crystal & symmetry & system & functional & remark & result \\
\hline
scheelite-type MoSrO4 & - & missing Sr atom (v_Sr) & r²SCAN with HSE06 band edges & further charges may be stable & 0–0 transition energy for electron capture starting from charge state -1 3.77 eV; Franck–Condon relaxation energy on electron trapping by the -1 charge state 1.37 eV; mean phonon energy of the q → q − 1 electron-capture transition with q = -1 63 meV; lower bound on the HR factor for electron capture at charge -1 21.6; classical CC-diagram barrier to nonradiative electron trapping by a defect of charge -1 1.05 eV; emission peak energy for radiative electron capture in charge state -1 2.40 eV \\
tetragonal Cu2Sb & P4/nmm, no. 129 & neutral missing Sb atom (v_Sb), at the Sb-rich extreme & r²SCAN & ends as Cu on Sb's site beside a vacancy of Cu & defect formation energy (no ionic relaxation) 1.74 eV; change in net magnetisation 0.0 Bohr magnetons \\
Gd4MgRh & F-43m & (110) surface, ending in Mg over Rh, 5 Gd and Gd6Mg2Rh2 & r²SCAN & - & surface energy σ 1.09 J/m2 \\
(101) tetragonal Al2SiO surface & I-42d, no. 122 & a half layer of Al termination above O & r²SCAN & - & surface energy σ 0.82 J/m2 \\